Calculated properties

Task: estimate the r2SCAN meta-GGA result for S substituting for Al at the Σ5 (310)[001] symmetric tilt grain boundary in CsCl-type RuAl (one solute atom per 0.84 nm²) (remark: not checked against measurements).
Answer: E_seg at the most stable segregation site, relative to a substitutional site in bulk RuAl (negative if bound) -0.81 eV

Task: estimate the r2SCAN meta-GGA result for Cu in place of Ru at the RuAl(110) / TiN(111) (Ti-terminated) coincidence interface (solute on the most compressed Ru site, one per 1.64 nm², 13:21 cell match, 11.3° rotation, TiN strain 1.7% and -1.2%) (remark: not checked against measurements; an idealized interface, with no sites tried inside the TiN).
Answer: E_seg relative to a substitutional site in bulk RuAl (negative if bound) 0.09 eV